{"compound": "CdMnTe2", "space_group": "P-3m1", "method": "PET-OMat-S (machine-learned potential)", "remark": "without LO-TO splitting", "highest optical phonon frequency at Γ [1/cm]": 143}
{"compound": "NaLiBa2Ca4N2", "space_group": "Amm2", "method": "PBE+D3(BJ)", "remark": "doubtful: it includes the strain energy of another functional's geometry", "alloy formation enthalpy from the P-6m2 parent compounds NaLiBa6N2 and NaLiCa6N2 [meV per atom]": 17.36}
{"compound": "ReMoP2I2", "space_group": "Pmc21", "method": "r2SCAN", "remark": "doubtful: it includes the strain energy of another functional's geometry", "formation energy per atom [eV atom⁻¹]": 0.03}
{"compound": "CaCu5-type YCo5", "system": "Co-site Fe (Fe_Co) (6-fold site), 6.67% Fe substitution", "method": "PBEsol", "lattice parameter a [angstrom]": 4.854, "c lattice constant [angstrom]": 3.890, "average distance from the dopant site to its 6 nearest neighbors [angstrom]": 2.409, "relative change in mean atomic volume [%]": 0.450}
{"compound": "GeSiN2O", "space_group": "Cm", "method": "PBE", "formation energy per atom [eV atom⁻¹]": -1.08}
{"compound": "alpha-GaN", "system": "Ga-site Zn (Zn_Ga), 1 in every 18 substituted", "method": "PBEsol", "lattice parameter a [angstrom]": 3.182, "c lattice constant [angstrom]": 5.202, "average distance from the dopant site to its 4 nearest neighbors [angstrom]": 2.004, "relative change in mean atomic volume [%]": 0.236}
{"compound": "tantalum tungsten nitride (TaWN2)", "space_group": "P-6m2", "system": "neutral W monovacancy (V_W), 36-atom cell, chemical potentials of the pure elements", "method": "PBEsol", "formation energy [eV]": -1.87}
{"compound": "Ge1 Si6 Sn1", "space_group": "P-42m", "system": "Ge-site P (P_Ge), 1 in every 4 substituted", "method": "LDA", "substitution energy [eV]": 0.25}
{"compound": "K6Cl5Br", "space_group": "C2/m", "method": "TPSS", "theoretical largest Eg near the Fermi energy [eV]": 5.315, "theoretical energy separation between the highest filled and lowest empty states [eV]": 5.315}
{"compound": "sodium silver oxide (Na3AgO)", "space_group": "Pm-3m", "method": "PBEsol", "remark": "doubtful", "⟨ε∞⟩": 9.822}
{"compound": "C3 Nb1 Si2", "space_group": "P3m1", "system": "neutral interstitial Nb (Nb_i), 24 atoms per supercell", "method": "revPBE", "average DOS within approximately ±0.4 eV of the Fermi level [states/eV per atom]": 0.254}
{"compound": "InGaS2", "space_group": "R3m", "system": "sheet, 2 layers", "method": "PBE+D3(BJ)", "remark": "doubtful", "conduction band minimum below the vacuum level [eV]": 4.84}
{"compound": "CsRbPt3S4", "space_group": "Fmm2", "method": "PBEsol", "theoretical band gap [eV]": 1.45}
{"compound": "Mg1 P2 S6 Sn1", "system": "two-dimensional crystal", "method": "PBEsol", "VBM depth below vacuum [eV]": 5.65}
{"compound": "monoclinic In2Ge2O7", "system": "In-site Pb (Pb_In), 1 in every 6 substituted", "method": "PBE", "substitution energy [eV]": 1.82}
{"compound": "tantalum titanium silicide (TaTi3Si4)", "space_group": "Pmmm", "method": "LAK", "average DOS within approximately ±0.4 eV of the Fermi level [states/eV per atom]": 0.514}
{"compound": "hafnium titanium nitride (HfTi2N3)", "space_group": "P-3m1", "system": "Hf-site W (W_Hf), 1 in every 4 substituted", "method": "PBEsol", "average DOS within approximately ±0.4 eV of the Fermi level [states/eV per atom]": 0.395}
{"compound": "(100)-oriented Cl1 K2 P1 Pb1 surface", "space_group": "Cmmm", "system": "slab thickness = 6.5 Å", "method": "r2SCAN", "average nearest-neighbour interatomic distance [angstrom]": 2.983, "vertical distance between the film's topmost and bottommost nuclei [angstrom]": 5.140, "shortest interatomic contact [angstrom]": 2.611}
{"compound": "Ge4 N8 Si1 Sn1", "space_group": "Pm", "system": "neutral H interstitial (H_i), 28 atoms per supercell", "method": "PBEsol", "largest displacement of a host atom [angstrom]": 0.840}
{"compound": "molybdenum indium selenide (Mo3InSe3)", "space_group": "P6_3/m", "system": "(0001)-oriented surface, slab thickness = 11.2 Å", "method": "PBEsol", "surface energy γ [J m-2]": 1.03}
{"compound": "Pd2PtCo3O6", "space_group": "C2/m", "system": "(100) surface, 4.9 Å film", "method": "r2SCAN", "remark": "doubtful: it includes the strain energy of another functional's geometry", "surface energy γ [J m-2]": 2.06}
{"compound": "nickel platinum germanide (Ni2Pt4Ge3)", "space_group": "Amm2", "method": "PBE", "theoretical band gap [eV]": 0.00}
{"compound": "Pb2SSe", "space_group": "P3m1", "system": "(11-20) surface, 8.4 Å film", "method": "optB88-vdW", "conduction band minimum below the vacuum level [eV]": 3.71}
{"compound": "C1 Ge2 Si3", "space_group": "Cm", "system": "neutral antisite Ge on the Si sublattice (Ge_Si) (next to 1 C), 30 atoms per supercell", "method": "PBEsol", "largest displacement of a host atom [angstrom]": 0.061}